## cubic pyrochlore calcium pyroniobate (110)/tetragonal copper gallium sulfide (110)
r2SCAN+rVV10 with HSE06 band edges results
valence-band edge of Ca2Nb2O7 above that of CuGaS2: -1.27 eV
conduction-band edge of Ca2Nb2O7 above that of CuGaS2: -0.52 eV

## chalcopyrite magnesium germanium arsenide (110)/tetragonal AlInP2(100) [zincblende (110)]
DFT-HSE06 results
remark: not checked against measurements
valence-band edge of MgGeAs2 above that of AlInP2: 0.32 eV
conduction-band edge of MgGeAs2 above that of AlInP2: -0.34 eV

## hexagonal boron nitride (0001)/cubic aluminum antimonide (110)
r2SCAN+rVV10 with HSE06 band edges results
valence-band edge of BN above that of AlSb: -1.72 eV
conduction-band edge of BN above that of AlSb: 2.25 eV

## I-42d CuInS2(110) on Fd-3m Ge(110)
r2SCAN+rVV10 with dielectric-dependent hybrid r2SCAN band edges results
remark: not checked against measurements
valence-band edge of CuInS2 above that of Ge: -0.89 eV
conduction-band edge of CuInS2 above that of Ge: -0.34 eV